Calculations on ordered In0.5Ga0.5Te (I4/mcm) with LDA yield an atomic volume of 27.5 A^3/atom.
With diffusion Monte Carlo on cohesion (with LDA's fixed nodes), we obtain for TeO2 (Pbcn) a DMC cohesive energy of 3.45 eV/atom. Experimentally, TeO2 (P41212) has a cohesive energy of 3.57 eV per atom (heats of formation).
With r2SCAN+rVV10, we obtain for FeNbTe2 (P3m1) a net magnetization of 0.00 μ_B/atom.
Calculations on Li10Rh2H7 (P-3m1) with GGA-PBEsol yield an enthalpy of formation of -0.35 eV/atom.
Calculations on Zr3Ti3MnSb2 (P-62m) with r²SCAN yield a shear modulus of elasticity of 63 GPa and a tensile modulus of 159 GPa.
Calculations on ZrSi2N4 (P6_1) with r²SCAN yield a net magnetization of 0.00 μ_B/atom.
Calculations on Ti2MnFeRuCu (P4/nmm) with r²SCAN yield a crystallographic density Dx of 7.60 g/cm3, a ΔE vs. competing phases of 33 meV atom⁻¹, a cohesive energy per atom of 4.94 eV/atom and a total density of states (TDOS) at EF of 0.38 per eV per atom.
With r²SCAN, we obtain for Mg3ScAlN4 (P2/m) a net magnetization of 0.00 μ_B/atom.
With r²SCAN, we obtain for HfZr3W2Re6 (P3m1) an enthalpy of formation of -0.35 eV/atom.
With diffusion Monte Carlo on cohesion (with LDA's fixed nodes, against r2SCAN+rVV10), we obtain for SrBC2 (C2/m) a cohesive energy correction ΔE_coh from diffusion quantum Monte Carlo of -0.19 eV/atom.
With r2SCAN+rVV10, we obtain for CoBTe3 (C2/m) a largest atom-resolved magnetic moment of 0.75 μB, a saturation magnetisation μ_0M_s of 0.06 T, an absolute value of the spin polarization at EF of 39 % and a lowest energy among non-FM spin configurations, referenced to FM of 7 meV per magnetic atom.
With r²SCAN, we obtain for Co5Ni2In11 (F222) a bulk modulus K of 91 GPa.